Computed values

| compound | system | theory | remark | lattice thermal conductivity at 200 K [W/(m K)] | lattice thermal conductivity at 400 K [W/(m K)] | lattice thermal conductivity at 600 K [W/(m K)] |
|---|---|---|---|---|---|---|
| 4H-SiC | N on the C site (N_C), 4H polytype, C(h) site, q = +1, no phonon-carrier scattering, defect concentration 1×10²⁰ cm⁻³, directionally averaged | HSE06 (partly with r2SCAN force constants) + T-matrix and Boltzmann transport | the same calculation in r2SCAN missed its lab check on dopants that give free carriers; the defect's scattering is probably a little low | 961 | 290 | 169 |